DFT results

formula, system, method, remark, smallest bonded Zn–O distance [angstrom], distance from Zn to its farthest bonded O neighbor [angstrom], bond length between surface Zn and adsorbate O [angstrom]
hydroxyl-covered wurtzite-type ZnO(0001) bearing 5.6 bridge-bonded OH groups per square nanometer, "surface Zn atom (bonded to 3 O, and to O of the adsorbate; 1.3 Å below the adsorbate-free surface's top heavy atom) beside the adsorbed product of the step O-ZnEt* + OH → O-Zn(OH)* + Et (earlier: ZnEt2 binds at O-H and loses Et as C2H6), θ = 0.92 nm⁻²", r²SCAN+rVV10, the slab has an unscreened polarization field; the product may have lower forms, 1.96, 1.99, 2.02